Task: estimate the r²SCAN+rVV10 result for a wurtzite AlN(0001) film sandwiched between two Pt(111) electrodes under short-circuit boundary conditions (8 cation planes thick, fcc Pt strained to fit the film, abrupt single-domain model, with 1/3 N removed and 1/3 O added for each outermost cation at its top interface, polarized toward the top interface, planes counted from the interface that the polarization points away from) (remark: not checked against measurements; an electrode reconstructed).
Answer: layer-resolved out-of-plane cation–anion polar shift (cation layer 1) 0.50 angstrom, layer-resolved out-of-plane cation–anion polar shift (cation layer 2) 0.57 angstrom, layer-resolved out-of-plane cation–anion polar shift (cation layer 3) 0.58 angstrom, layer-resolved out-of-plane cation–anion polar shift (cation layer 4) 0.58 angstrom, layer-resolved out-of-plane cation–anion polar shift (cation layer 5) 0.58 angstrom and layer-resolved out-of-plane cation–anion polar shift (cation layer 6) 0.58 angstrom

Q: What does r²SCAN+rVV10 give for a wurtzite Al0.86B0.14N(0001) film sandwiched between two Ir(111) electrodes under short-circuit boundary conditions (film thickness: 8 cation planes, alloy order: zigzag minority-cation chains, electrodes: fcc Ir strained to the film, interfaces: abrupt, single domain, plane order: tail to head of P) (remark: not checked against measurements)?
A: The layer-resolved out-of-plane cation–anion polar shift (cation layer 1) is 0.49 angstrom, the layer-resolved out-of-plane cation–anion polar shift (cation layer 2) is 0.55 angstrom, the layer-resolved out-of-plane cation–anion polar shift (cation layer 3) is 0.55 angstrom, the layer-resolved out-of-plane cation–anion polar shift (cation layer 4) is 0.55 angstrom, the layer-resolved out-of-plane cation–anion polar shift (cation layer 5) is 0.55 angstrom and the layer-resolved out-of-plane cation–anion polar shift (cation layer 6) is 0.55 angstrom.

Task: estimate the r²SCAN+rVV10 result for a shorted capacitor with a tetragonal PbTiO3 (001) ferroelectric layer (P4mm) on SrRuO3(001) with SrO termination and under Ag(001) (17 cation planes thick, ending in TiO2, cubic perovskite SrRuO3 and fcc Ag strained to fit the film, abrupt single-domain model, polarized away from the top interface, reached by spontaneous reversal from the opposite polarity, planes counted from the interface that the polarization points away from) (remark: not checked against measurements; the top electrode is strained by up to 5.0%).
Answer: layer-resolved out-of-plane cation–anion polar shift (cation layer 1) 0.30 angstrom, layer-resolved out-of-plane cation–anion polar shift (cation layer 2) 0.25 angstrom, layer-resolved out-of-plane cation–anion polar shift (cation layer 3) 0.26 angstrom, layer-resolved out-of-plane cation–anion polar shift (cation layer 4) 0.30 angstrom, layer-resolved out-of-plane cation–anion polar shift (cation layer 5) 0.25 angstrom and layer-resolved out-of-plane cation–anion polar shift (cation layer 6) 0.31 angstrom